DFT results

## Sn$_{4}$S$_{6}$TeSe (space group Pm, #6), on the lattice of W4S6TeSe
LDA results
D(E) averaged from about 0.4 eV below to about 0.4 eV above E$_{F}$: 0.366 states/eV per atom

## intermetallic Ag$_{3}$AuIn$_{8}$ (space group P422, #89)
r²SCAN+SOC results
D(E) averaged from about 0.4 eV below to about 0.4 eV above E$_{F}$: 0.346 states/eV per atom

## intermetallic CoRu$_{5}$Sn$_{6}$ (space group C2/m, #12), -2.4% biaxial strain in the (001) plane
HSE06 results
D(E) averaged from about 0.4 eV below to about 0.4 eV above E$_{F}$: 0.358 states/eV per atom
degree of spin polarisation around E$_{F}$: -30.26 %
maximum local spin moment: 2.011 μ_B

## LuFeNO (space group P4/mmm, #123), spins 90° spiral
rev-vdW-DF2 results
D(E) averaged from about 0.4 eV below to about 0.4 eV above E$_{F}$: 0.639 states/eV per atom
maximum local spin moment: 3.327 μ_B
relative energy ΔE (FM start = 0): -13.42 meV per Fe atom

## intermetallic Zr$_{3}$Fe$_{8}$Zn (space group R3m, #160), spins alternating (11-20) planes
PBEsol results
D(E) averaged from about 0.4 eV below to about 0.4 eV above E$_{F}$: 1.438 states/eV per atom
degree of spin polarisation around E$_{F}$: -0.58 %
maximum local spin moment: 1.099 μ_B
E − E$_{FM}$ (reference started ferromagnetic): 125.4 meV per Fe atom

## FeCo4Pt6Rh (space group Pmm2)
HSEsol results
D(E) averaged from about 0.4 eV below to about 0.4 eV above E$_{F}$: 0.468 states/eV per atom
degree of spin polarisation around E$_{F}$: -35.88 %
maximum local spin moment: 3.569 μ_B

## Ta₄MoRuC₂N₄ (space group Cm), +1.5% (001) biaxial strain
WC results
remark: doubtful: the cells may differ in a second way, such as a distortion that only some of them made, so their differences needn't come from the stated change
D(E) averaged from about 0.4 eV below to about 0.4 eV above E$_{F}$: 0.446 states/eV per atom

## ZrTaNi$_{4}$Te$_{6}$ (zirconium tantalum nickel telluride) (space group Pm, #6)
r²SCAN+rVV10 results
D(E) averaged from about 0.4 eV below to about 0.4 eV above E$_{F}$: 0.685 states/eV per atom

## SrCaRu$_{2}$O$_{6}$ (strontium calcium ruthenium oxide) (space group C2/m, #12)
HSE06 results
D(E) averaged from about 0.4 eV below to about 0.4 eV above E$_{F}$: 0.296 states/eV per atom

## Ni$_{2}$Se$_{3}$S (space group C2/m, #12), C2/m order with 42% unlike pairs
rev-vdW-DF2 results
D(E) averaged from about 0.4 eV below to about 0.4 eV above E$_{F}$: 0.508 states/eV per atom

## intermetallic Ni$_{3}$Pd (space group I4/mmm, #139), spins ferromagnetic
HSE06 results
D(E) averaged from about 0.4 eV below to about 0.4 eV above E$_{F}$: 0.437 states/eV per atom
degree of spin polarisation around E$_{F}$: -51.99 %
maximum local spin moment: 1.152 μ_B

## Hf$_{3}$ScGe$_{4}$Sb$_{4}$ (space group P$\bar{1}$, #2)
PBEsol results
D(E) averaged from about 0.4 eV below to about 0.4 eV above E$_{F}$: 0.403 states/eV per atom
ΔE vs. I4mm order: 0.465 meV atom⁻¹

## TiIrSi (titanium iridium silicide) (space group Pnma, #62), -1% uniaxial strain along [001]
r2SCAN results
D(E) averaged from about 0.4 eV below to about 0.4 eV above E$_{F}$: 0.603 states/eV per atom
strain energy E$_{s}$: 1.436 meV atom⁻¹
uniaxial stress (+ tensile, − compressive): -3.135 GPa

## Sc$_{3}$As$_{2}$Te (space group P6$_{3}$/mmc, #194)
HSE06 results
D(E) averaged from about 0.4 eV below to about 0.4 eV above E$_{F}$: 0.243 states/eV per atom

## intermetallic Ir$_{2}$NiCuAl$_{2}$ (space group P4mm, #99)
PBEsol results
D(E) averaged from about 0.4 eV below to about 0.4 eV above E$_{F}$: 0.542 states/eV per atom

## Ge$_{3}$Bi$_{2}$Te$_{6}$ (space group R3m, #160), +1.5% uniaxial strain along [11-20], other dimensions held
HSE12 results
D(E) averaged from about 0.4 eV below to about 0.4 eV above E$_{F}$: 0.140 states/eV per atom